Calculated properties

With PBE+D4, we obtain for H4AsF [P63mc] a mean high-frequency relative permittivity of 1.617, a zero-frequency electronic refractive index (directional average) of 1.272 and a birefringence Δn (ne − no) of 0.084.
With GGA-PBE, we obtain for Al3As2Sb [I-4m2] (+2% biaxial strain in the (001) plane, other dimensions held) (remark: doubtful) a mean high-frequency relative permittivity of 11.00 and a zero-frequency electronic refractive index (directional average) of 3.317.